Calculated properties

Q: What does harmonic transition-state theory on r2SCAN+rVV10//rev-vdW-DF2 give for the decomposition of adsorbed MoOBr to adsorbed MoO and adsorbed Br on the silicon-terminated (101̄1) face of hexagonal MoSi₂ (remark: the same calculation in rev-vdW-DF2 missed its lab check on barriers; the surface itself rearranges)?
A: The log10 of the forward rate constant in s⁻¹ (200 °C) is 4.1, the log10 of the forward rate constant in s⁻¹ (300 °C) is 5.5, the log10 of the forward rate constant in s⁻¹ (400 °C) is 6.6 and the log10 of the backward rate constant in s⁻¹ (300 °C, per site at unit coverages) is 8.0.

Q: What does HSE06 on r2SCAN geometries give for the recoil ejection of F from the surface of fluorinated α-Al2O3(0001), with 15.3 bridging F per nm² (kick along the outward normal to the F atom, which has 2 F-Al bonds to the surface and is outermost, 1.37 nm² cell at 0 K) (remark: not checked against measurements)?
A: The frozen-atom removal energy (to take neutral F far away with every atom frozen) is 7.55 eV.

Task: estimate the HSE06 (partly with r2SCAN force constants) + T-matrix and Boltzmann transport result for Ta on Si's site in diamond cubic Si in Fd-3m (charge -1, 2 unpaired electrons, no free-carrier scattering) (remark: the same calculation in r2SCAN missed its lab check on dopants that give free carriers; leaves out scattering by the defect's spin or reorientation; from a small supercell, whose images affect the defect strongly).
Answer: threshold defect concentration (lowering the lattice thermal conductivity at 300 K by 10%) 1.3e+18 cm⁻³ and threshold defect concentration (lowering the lattice thermal conductivity at 300 K by 50%) 3.3e+19 cm⁻³

Q: What does r2SCAN ΔSCF on HSE06 geometries give for an O atom (bonded to 1 Si at 1.60 Å and 1 Al at 1.71 Å with an angle of 119°; 3.6 Å from the defect's centre; 1.1 Å into the amorphous SiO2 from the interface) at interstitial H (charge -1; 1.5 Å into the amorphous Al2O3 from the interface) in a stack of amorphous Al2O3 on amorphous SiO2 (remark: atoms' shifts narrowly missed their lab check; one small model of the interface; includes this model's interface dipole)?
A: The core-level O 1s binding-energy shift (relative to the mean line inside the amorphous Al2O3 without the defect) is -0.67 eV.

Q: What does B3LYP-D4/C-PCM with no outer waters give for [In(HS)(H₂O)₅]²⁺(aq) (distorted octahedral, singlet; ligand, in any protonation state: sulfide)?
A: The highest harmonic wavenumber is 3801 cm-1.

Task: estimate the PBE0-D3(BJ) on r2SCAN+rVV10 geometries result for one N2 molecule in hydrogenated amorphous silicon carbide (a-SiC:H, 42 at.% H, Si₄₀C₄₄H₆₀ cell) (diffusion bottleneck in one simulation cell, ring of 12 Si + 12 C, center 1.37 Å from the nearest unperturbed host atom, closest contact d(N–H) = 2.19 Å) (remark: not checked against measurements; the glass is a bond-switching model).
Answer: barrier to permeation (highest point of the easiest path through the glass, relative to the free gas) 2.04 eV and barrier to diffusion (highest point of the easiest path through the glass, relative to the lowest site) 1.73 eV

Task: estimate the rev-vdW-DF2 result for MoCl* dissociation to Mo* and Cl* on Mo(321) at a preadsorbed Si coverage of 16.2 nm⁻² (periodic surface cell of 1.11 square nanometres) (remark: this method missed its lab check on clean surfaces' barriers; the surface itself rearranges; the layer rearranges into a higher form than its reference, and a lower one may exist).
Answer: reverse activation barrier from the separately adsorbed products 0.44 eV

Task: estimate the r2SCAN+rVV10 with HSE06 band edges + a hydrogenic model with r2SCAN's band mass result for tellurium-site germanium (Ge_Te) in rhombohedral antimony telluride (6c Wyckoff site, 3 Sb neighbors, mean distance 3.00 Å) (remark: an unsure finite-size correction; spin-orbit coupling matters here, and is left out; this method missed its lab check).
Answer: transition level above valence band (0/-1) 0.00 eV, transition level below conduction band (0/-1) 0.43 eV, transition level above valence band (-1/-2) 0.00 eV and transition level below conduction band (-1/-2) 0.43 eV

Task: estimate the r2SCAN result for O-site F in amorphous In-Zn mixed oxide ([In]:[Zn] = 1:5) (former O site (4 × Zn, originally 1.94, 1.94, 1.96, 1.96 Å), E_F at CB edge, vs. 1/2 F₂ and 1/2 O₂) (remark: a learned potential made the glass; not checked against measurements; one site in one model; in a larger cell the conduction band may take its electrons; includes a lasting rearrangement of the glass).
Answer: formation energy (charge -1) 0.81 eV

Task: estimate the r2SCAN result for a Ga atom (bonded to 4 O; 3.38 Å from the defect) at an O vacancy holding two H (charge 0; as two H on metals; the missing O was bonded to 1 In and 2 Ga; nearest metals Ga at 1.8 Å, In at 2.1 Å, Ga at 2.5 Å, Zn at 3.3 Å and Ga at 3.4 Å) in amorphous In-Ga-Zn oxide (In:Ga:Zn = 2:3:1) (remark: such values missed their lab check; a learned potential made the glass; the sign means little, as η is near 1).
Answer: quadrupole coupling C_Q of ⁷¹Ga 10.6 MHz and field-gradient asymmetry η 0.91

Task: estimate the ωB97M-V/SMD//B3LYP-D4 with no outer waters result for the aqueous conversion of [Ti(C6H4O2)(OH)2(H2O)2] (distorted octahedral, singlet, ligand bound by 2 phenolic O) to [Ti(C6H4O2)(OH)2(H2O)] (trigonal bipyramidal, singlet, ligand bound by 2 phenolic O) (balanced by liquid water; ligand, in any protonation state: catecholate) (remark: not checked against measurements).
Answer: standard Gibbs energy change at 25 °C 4.0 kJ/mol

Q: What does transition-state theory on ωB97M-V//r2SCAN+rVV10 give for the reaction B2H6 → B2H6* (in which its B-H bond parts) on amorphous Si₃N₄ surface with 4.3 NH₂ nm⁻² and 4.3 NH nm⁻² (1.16 nm² periodic slab, gas held at 10 Pa) (remark: r2SCAN+rVV10 missed its lab check on sticking probabilities; its edge-sharing tetrahedra may be unusually reactive; one patch of a glass that a learned potential made; other bonds change too; the product can fall back, so it assumes a further step that takes 1 s; the slab has a lower form)?
A: The log10 of the net rate per site in s⁻¹, ignoring competing reactions (150 °C) is -1.3, the log10 of the net rate per site in s⁻¹, ignoring competing reactions (250 °C) is -3.3, the log10 of the net rate per site in s⁻¹, ignoring competing reactions (350 °C) is -4.7 and the log10 of the net rate per site in s⁻¹, ignoring competing reactions (450 °C) is -5.7.

Q: What does r2SCAN give for wurtzite Al0.67Sc0.33N with Mg on 2.08% of the cation sites and Ti on 2.08% of the cation sites (stress-free, one quasi-random Al30Sc16TiMgN48 cell, uniform polarization reversal through the layered hexagonal structure) (remark: not checked against measurements)?
A: The switching barrier is 76.9 meV per formula unit, the energy of the reversed state relative to the start, with the dopants left in place is 5.9 meV per formula unit and the spontaneous polarization (half the charge switched along c) is 109.4 μC/cm².

Task: estimate the transition-state theory on RPBE with r2SCAN+rVV10's prefactor result for a single Mo adatom on the Ag(110) surface (remark: the same calculation in r2SCAN+rVV10 missed its lab check on barriers; the adatom is metastable, as it's lower once it enters or rearranges the surface; the prefactor is assumed, and may be tenfold off).
Answer: rate per path of exchange with a surface atom (25 °C) 1.6e+10 s⁻¹, rate per path of exchange with a surface atom (100 °C) 4.7e+10 s⁻¹ and rate per path of exchange with a surface atom (250 °C) 1.6e+11 s⁻¹

Task: estimate the LAK on r2SCAN geometries result for SnO₂ (tetragonal, P42/mnm) with 1.56% Cl occupancy of the O site (8.6×10²⁰ cm⁻³) (periodic doping, neutral dopants in a C_2v configuration, cell held at the pristine r2SCAN size and shape, no spin-orbit interaction) (remark: not checked against measurements; another form is close in energy, and other methods may prefer it).
Answer: dopant scattering potential for electrons (rms matrix element times cell volume, between states 0.66 Å⁻¹ apart and 1.28 eV from the band edge) 45 eV Å³

Task: estimate the transition-state theory on optB88-vdW//r2SCAN+rVV10 result for MoO2Cl2 adsorbed on bare cubic TaN(100), distorted (1.54 nm² periodic slab model) (remark: not checked against measurements; its electronic state is in doubt; the ideal slab's distortion is peculiar to this cell).
Answer: Arrhenius activation energy of molecular desorption (250 °C) 5.88 eV, log10 of the rate constant of molecular desorption in s⁻¹ (150 °C) -50.5, log10 of the rate constant of molecular desorption in s⁻¹ (250 °C) -37.1, log10 of the rate constant of molecular desorption in s⁻¹ (350 °C) -28.0 and log10 of the rate constant of molecular desorption in s⁻¹ (450 °C) -21.5